First-principles data

[a test of r2SCAN's magnetic order (no splitting calculated)] AlRuO₄ [P2₁/c]: mean AM spin splitting at the HSE06 level = 0.000 eV